Simulation summary

Within DFT-r2SCAN, an O atom (bonded to 1 In and 2 Ga; 3.60 Å from the defect) at an O vacancy (charge 0; the missing O was bonded to 2 Ga and 1 Zn; nearest metals Ga at 1.4 Å, Zn at 1.4 Å, Ga at 2.1 Å, Zn at 3.5 Å and Zn at 3.6 Å) in InGaZnO₄ (amorphous, quench rate = 3 K/ps) (remark: not checked against measurements; a learned potential made the glass; with the core hole its sign may differ) is found to have an initial-state oxygen 1s core-electron binding energy minus its mean value in the film without defects of -0.06 eV and a change in the atom's initial-state O 1s binding energy on introducing the defect of -0.17 eV.